{"formula": "Rh(CH3C(O)CHC(CH2)O)(acac)* → Rh(acac)* + CH3C(O)CHC(CH2)O* on the Rh(100) surface", "case": "acac: acetylacetonate", "xc": "harmonic transition-state theory on optB88-vdW//rev-vdW-DF2", "remark": "the same calculation in rev-vdW-DF2 missed its lab check on barriers; DFT didn't follow the whole path", "log10 k_fwd (s⁻¹) at 200 °C": 0.2, "log10 k_fwd (s⁻¹) at 300 °C": 2.6, "log10 k_fwd (s⁻¹) at 400 °C": 4.2, "log10 of the reverse rate constant in s⁻¹ at 300 °C, per site at unit coverages": 1.5}
{"formula": "Ir(Me-amd)(CO)2(ads) → Ir(CH3NC(CH3)NCH2)(CO)2(ads) + H(ads) on the Ir(111) surface precovered with 6.2 CH3 per nm²", "case": "1.61 nm² cell, Me-amd: N,N'-dimethylacetamidinate", "xc": "harmonic transition-state theory on r²SCAN+rVV10//rev-vdW-DF2", "remark": "the same calculation in rev-vdW-DF2 missed its lab check on clean surfaces' barriers; may be too fast, as any rise to the separated fragments isn't counted", "log10 k_fwd (s⁻¹) at 200 °C": 6.1, "log10 k_fwd (s⁻¹) at 300 °C": 7.3, "log10 k_fwd (s⁻¹) at 400 °C": 8.1, "log10 of the reactive sticking probability at 300 °C, assuming no blocking by the layer": 0.0}
{"formula": "dissociation of adsorbed SiH3Cl into SiH3* and Cl* on Si-terminated MoSi2(112) (tetragonal phase) bearing 2.4 (CH3)3CN per nm²", "case": "surface cell area 1.65 nm²", "xc": "harmonic transition-state theory on r²SCAN+rVV10//rev-vdW-DF2", "remark": "the same calculation in rev-vdW-DF2 missed its lab check on clean surfaces' barriers; the barrier may be too low, as DFT didn't follow the whole path", "log10 k_fwd (s⁻¹) at 200 °C": -0.7, "log10 k_fwd (s⁻¹) at 300 °C": 1.6, "log10 k_fwd (s⁻¹) at 400 °C": 3.3, "log10 of the reverse rate constant in s⁻¹ at 300 °C, per site at unit coverages": -5.1, "log10 of the reactive sticking probability at 300 °C, assuming no blocking by the layer": -10.8}
{"formula": "reaction Al(CH3CH(CH2)CH3)(dmap)* → Al(dmap)* + CH3CH(CH2)CH3* on Al/Cu-terminated η2-CuAl(001) (axes b < c < a)", "case": "dmap: 1-dimethylamino-2-propoxide", "xc": "harmonic transition-state theory on r²SCAN+rVV10//rev-vdW-DF2", "remark": "the same calculation in rev-vdW-DF2 missed its lab check on barriers", "log10 k_fwd (s⁻¹) at 200 °C": 4.0, "log10 k_fwd (s⁻¹) at 300 °C": 5.5, "log10 k_fwd (s⁻¹) at 400 °C": 6.7, "log10 of the reverse rate constant in s⁻¹ at 300 °C, per site at unit coverages": 4.5}